DFT results

[PET-OMat-S (machine-learned potential)] PtTa2 in I4/mcm: compression modulus = 229 GPa
[DFT-PBEsol] ScCsTe2 in R-3m: compression modulus = 32 GPa
[DFT-PBEsol] PtRhCu2 in Cmmm: compression modulus = 224 GPa
[DFT-PBEsol] Rb2LiAgThO4 in Cm: compression modulus = 51 GPa
[DFT-PBEsol] RuV2 in P-3m1: compression modulus = 258 GPa
[PET-MAD-S 1.6 (machine-learned potential)] Ga5P3AsSb in R3m: compression modulus = 68 GPa
[DFT (LDA)] GeGaSbSe in P3m1: compression modulus = 34 GPa
[MACE-MPA-0 (machine-learned potential)] Zn2SiO4 in Cmmm: compression modulus = 164 GPa
[DFT-HSE06] AlFrO2 in Fd-3m: compression modulus = 100 GPa
[PET-OMat-S (machine-learned potential)] Cr2Ta3 in I4/mmm: compression modulus = 209 GPa
[MACE-MPA-0 (machine-learned potential)] NbRhAl2 in P4/mmm: compression modulus = 177 GPa
[DFT-PBEsol] PdCu2V in I4/mmm: compression modulus = 191 GPa
[PET-MAD-S 1.6 (machine-learned potential)] CdRb4P2 in R-3m: compression modulus = 15 GPa
[PET-OMat-S (machine-learned potential)] Mg4SrBa in Imm2: compression modulus = 19 GPa
[PET-OMat-S (machine-learned potential)] NiPdCaP2 in I-4m2: compression modulus = 113 GPa
[PET-OMAD-S (machine-learned potential)] B2Al4P3As3 in P3m1: compression modulus = 85 GPa